DFT-PBEsol run on LaAl3Ge2 (space group P63/mmc), Si substituting for Al (7-fold site), 1 in 18 finished: energy of substitution = 0.30 eV
DFT-r2SCAN run on tetragonal Ti₃Ir₄In (space group P4/mmm), Cd incorporated on the In sublattice, 1 out of 4 finished: energy of substitution = 0.50 eV
DFT-PBEsol run on tetragonal ScPdIn₅ (space group P4/mmm), Zr incorporated on the Sc sublattice, 1 out of 4 finished: energy of substitution = 0.54 eV
PBEsol+D3(BJ) run on orthorhombic LiAlSi₂O₆ (space group C222), S incorporated on the O sublattice (3-fold site), 1 out of 18 (remark: doubtful: it includes the strain energy of another functional's geometry) finished: energy of substitution = 3.80 eV
r2SCAN+rVV10 run on ZnAl₂O₄ spinel (space group Fd3̄m), Sc incorporated on the Zn sublattice, 1 out of 8 finished: energy of substitution = -0.87 eV
vdW-DF3-opt2 run on Cd4ZnSTe4 (space group Cm), Br substituting for Te (site 2 of 4), 1 in 12 (remark: doubtful: it includes the strain energy of another functional's geometry) finished: energy of substitution = 0.01 eV
DFT-r2SCAN run on rocksalt GaTe, S incorporated on the Te sublattice, 1 out of 27 (remark: doubtful) finished: energy of substitution = -0.32 eV
r2SCAN+SOC run on monoclinic In₃GaAl₂As₆ (space group Cm), Pb incorporated on the In sublattice (site 2 of 3), 1 out of 9 (remark: doubtful: it includes the strain energy of another functional's geometry) finished: energy of substitution = 1.64 eV
HSE06+D3(BJ) run on monoclinic W₃S₄Te₂ (space group Cm), Se incorporated on the Te sublattice (site 1 of 2), 1 out of 6 finished: energy of substitution = -0.89 eV
DFT-r2SCAN run on rhombohedral HfNb₃WC₅ (space group R3m), vanadium incorporated on the Hf sublattice, 1 out of 4 (remark: doubtful: the cells may differ in a second way, such as a distortion that only some of them made, so their differences needn't come from the stated change) finished: energy of substitution = 1.67 eV
SevenNet-l3i5 (machine-learned potential) run on Hg2Zn2S3Te (space group Pm), P substituting for S (site 3 of 6), 1 in 12 finished: energy of substitution = 0.76 eV
DFT-HSE06 run on cubic Zr₃Zn₃N (space group Fd3̄m), Au incorporated on the Zn sublattice (12-fold site), 1 out of 12 finished: energy of substitution = -0.53 eV
DFT-HSE06 run on Ti₂ZnN MAX phase, Sb incorporated on the Zn sublattice, 1 out of 8 finished: energy of substitution = -1.16 eV
DFT-HSE06 run on monoclinic MnFe₅Co₆ (space group C2/m), Cu incorporated on the Co sublattice (next to 6 Fe and 2 Mn), 1 out of 12 (remark: doubtful: it includes the strain energy of another functional's geometry) finished: energy of substitution = 1.46 eV
DFT (LDA) run on orthorhombic Cd₂SnO₄, Cl incorporated on the O sublattice (5-fold site), 1 out of 16 (remark: doubtful: it includes the strain energy of another functional's geometry) finished: energy of substitution = 2.49 eV
MACE-MPA-0 (machine-learned potential) run on hexagonal CaRh₆As₄ (space group P6̄m2), Si incorporated on the As sublattice (9-fold site), 1 out of 12 finished: energy of substitution = -1.14 eV
PET-MAD-S 1.6 (machine-learned potential) run on Pt3Cu5 (space group Cmmm), Zn substituting for Cu (site 1 of 3), 1 in 20 finished: energy of substitution = -0.75 eV
DFT-HSE06 run on tetragonal Ti₂VCN₂ (space group I4mm), B incorporated on the C sublattice, 1 out of 5 (remark: doubtful: it includes the strain energy of another functional's geometry) finished: energy of substitution = 0.85 eV
DFT-HSE06 run on tetragonal Y₄AgIn (space group P4/mmm), Pt incorporated on the Ag sublattice, 1 out of 4 finished: energy of substitution = -2.04 eV
DFT-r2SCAN run on orthorhombic Sr₂IrPt₃Ga₄ (space group C222), Sn incorporated on the Ga sublattice (site 3 of 3), 1 out of 12 finished: energy of substitution = 0.53 eV
PET-OMAD-S+D3(BJ) (machine-learned potential) run on triclinic ordered Sn₀.₄Ge₀.₂Si₀.₄ (space group P1), Ga incorporated on the Sn sublattice (site 2 of 4), 1 out of 12 finished: energy of substitution = -0.03 eV
GAM run on hexagonal TiW₂AlC₂ (space group P6₃/mmc), Ga incorporated on the Al sublattice, 1 out of 8 (remark: doubtful: it includes the strain energy of another functional's geometry) finished: energy of substitution = -0.12 eV
DFT (LDA) run on monoclinic BaAu₃Ge (space group C2/m), Sb incorporated on the Ge sublattice, 1 out of 6 (remark: doubtful: it includes the strain energy of another functional's geometry) finished: energy of substitution = 0.23 eV
DFT-PBEsol run on rhombohedral YCd₂BiO₆ (space group R3), W incorporated on the Bi sublattice, 1 out of 4 finished: energy of substitution = -4.65 eV
DFT-r2SCAN run on tetragonal Ba₂PdCuN (space group P4/mmm), As incorporated on the N sublattice, 1 out of 6 finished: energy of substitution = 0.19 eV
SevenNet-l3i5 (machine-learned potential) run on cubic CoCuAl₂ (space group Fm3̄m), Ni incorporated on the Cu sublattice, 1 out of 8 finished: energy of substitution = -0.85 eV
DFT-HSE06 run on monoclinic AlB₂P₂As (space group C2), Sb incorporated on the P sublattice (next to 2 Al and 2 B), 1 out of 12 finished: energy of substitution = 1.57 eV
DFT-HSE06 run on SrCu4As2 (space group P42/mnm), Zn substituting for Cu, 1 in 16 finished: energy of substitution = 0.01 eV
OFR2 run on orthorhombic Hf₃Zr₃CN₅ (space group Pmm2), As incorporated on the N sublattice (site 3 of 5), 1 out of 10 (remark: doubtful: it includes the strain energy of another functional's geometry) finished: energy of substitution = 4.66 eV
DFT (LDA) run on tetragonal ordered Cs₀.₅K₀.₅NaTe (space group P4mm), Br incorporated on the Te sublattice (site 2 of 2), 1 out of 8 (remark: doubtful: it includes the strain energy of another functional's geometry) finished: energy of substitution = -0.10 eV
PET-OMat-S (machine-learned potential) run on cubic ScZrRuCo (space group F4̄3m), Pd incorporated on the Co sublattice, 1 out of 8 finished: energy of substitution = -0.72 eV
DFT-PBEsol run on monoclinic Rb₂Na₂ThO₄ (space group C2/m), Ca incorporated on the Na sublattice, 1 out of 6 finished: energy of substitution = -1.43 eV